Q: What does r²SCAN+rVV10 give for the band of the symmetric Si-C stretch of CH3 bonded to Si (mixed with the symmetric Si-O stretch of O bonded to two Si; 4 modes per cell) on α-cristobalite SiO2(101) with 2.4 OSiMe3 and 2.4 OH per nm² (1.6 nm² cell) (remark: such values missed their lab check in r2SCAN+rVV10; one of several forms of this termination; less sure, as it couples to atoms that were held)?
A: The ν̃_harm of the band's lowest-wavenumber component is 597 cm-1 and the ω_harm (highest mode of the band) is 609 cm-1.